{"formula": "cubic Al8SbAs7", "sg": "F-43m", "case": "Na_{Al} center, ordered alloy, 16e Wyckoff site, 4-fold As coordination, average bond length 2.48 Å", "xc": "HSE06 hybrid DFT", "closest sodium–arsenic distance, charge state -1 [Å]": 2.69, "displacement of Na from the lattice site in charge state -1 [Å]": 0.15, "closest sodium–arsenic distance, charge state -2 [Å]": 2.66, "displacement of Na from the lattice site in charge state -2 [Å]": 0.02}